Computed values

| Crystal | Space group | Method | Remark | Formation energy [eV/atom] |
|---|---|---|---|---|
| ordered Cd1.5Mg0.5SnO3 | #99 | vdW-DF-cx | doubtful: it includes the strain energy of another functional's geometry | -1.3 |
| Pb2SnTiS6 | Amm2 | MACE-MPA-0 (machine-learned potential) | - | -0.6 |
| Hf7V | P-6m2 | PET-OMat-S (machine-learned potential) | - | 0.1 |
| NbTi3Ge4Si4 | C2 | PET-OMat-S (machine-learned potential) | - | -0.5 |
| Cs2 F6 Ge1 | #225 | PBE+D3(BJ) | - | -2.8 |
| Mo1 Nb2 S8 Ti1 | #8 | MACE-MPA-0 (machine-learned potential) | - | -0.8 |
| S3 W1 | #221 | PET-MAD-S 1.6 (machine-learned potential) | - | -0.1 |
| ordered Sn0.5Ge0.5C7 | #111 | r2SCAN+rVV10+SOC | doubtful: it includes the strain energy of another functional's geometry | 1.0 |